Simulation summary

The (110) facet of Mg₂AuAg (space group Fm3̄m, cubic) (9.2 Å slab) was studied in DFT (r2SCAN) (remark: doubtful), where its work function equals 4.0 eV.